NH3 adsorbed on Mo(321) precovered with 1.8 acac per nm², 1.67 nm² cell, acac: acetylacetonate | RPBE//rev-vdW-DF2 (remark: the same calculation in rev-vdW-DF2 missed its lab check on clean surfaces; the layer has a lower arrangement that the search missed; the clean surface's cell may differ in width) | ΔE$_{ads}$ relative to the clean surface (positive = weaker adsorption) 0.04 eV
Al(CH3CH(CH2)CH3)3 adsorbed on Al-terminated RuAl(100) precovered with 1.9 tmm per nm², 1.61 nm² cell, tmm: trimethylenemethane | RPBE//rev-vdW-DF2 (remark: the same calculation in rev-vdW-DF2 missed its lab check on clean surfaces; it binds differently on the clean surface) | ΔE$_{ads}$ relative to the clean surface (positive = weaker adsorption) 0.37 eV
iodine adatom on the Ru(0001) surface precovered with 1.3 ethylbenzene per nm², 1.59 nm² cell, PhEt: ethylbenzene | rev-vdW-DF2 (remark: this method missed its lab check on clean surfaces; the clean surface's cell may differ in width) | ΔE$_{ads}$ relative to the clean surface (positive = weaker adsorption) 0.16 eV
H$_2$O$_2$ adsorbate on the Ir(111) slab with a pre-existing adlayer of 1.9 Cp rings/nm², 1.61 nm² cell | rev-vdW-DF2 (remark: this method missed its lab check on clean surfaces; the layer has a lower arrangement that the search missed; the clean surface's cell may differ in width) | ΔE$_{ads}$ relative to the clean surface (positive = weaker adsorption) -0.02 eV
Al(CH3CH(CH2)CH3)3 adsorbed on Al-terminated θ-CuAl2(001) precovered with 7.1 Cl per nm², 1.83 nm² cell | rev-vdW-DF2 (remark: this method missed its lab check on clean surfaces; the surface itself rearranges; it may split as it lands; an adsorbed state may be short-lived; it binds differently on the clean surface) | ΔE$_{ads}$ relative to the clean surface (positive = weaker adsorption) 0.21 eV
Si$_2$H$_6$ adsorbed on F-precovered (14.8 nm⁻²) Si-terminated Mo$_3$Si(110), 1.35 nm² cell | r2SCAN+rVV10//rev-vdW-DF2 (remark: the same calculation in rev-vdW-DF2 missed its lab check on clean surfaces; the surface itself rearranges; the layer rearranges into a lower form than its reference; it may split as it lands; an adsorbate has partly split; may include a further rebuilding of the surface; it binds differently on the clean surface) | ΔE$_{ads}$ relative to the clean surface (positive = weaker adsorption) 1.54 eV
CH$_3$OH adsorbate on the Rh(211) slab with a pre-existing adlayer of 1.7 Cp rings/nm², 1.78 nm² cell | rev-vdW-DF2 (remark: this method missed its lab check on clean surfaces; the search may have missed a lower arrangement of the layer; the clean surface's cell may differ in width) | ΔE$_{ads}$ relative to the clean surface (positive = weaker adsorption) 0.11 eV
MoCl$_5$ on Si-terminated tetragonal MoSi$_2$(112) with 6.5 preadsorbed Cl atoms per nm², 1.24 nm² cell | optB88-vdW//rev-vdW-DF2 (remark: the same calculation in rev-vdW-DF2 missed its lab check on clean surfaces; the surface itself rearranges; the layer rearranges into a higher form than its reference, and a lower one may exist; an adsorbed state may be short-lived; may include a further rebuilding of the surface; it binds differently on the clean surface) | ΔE$_{ads}$ relative to the clean surface (positive = weaker adsorption) 2.09 eV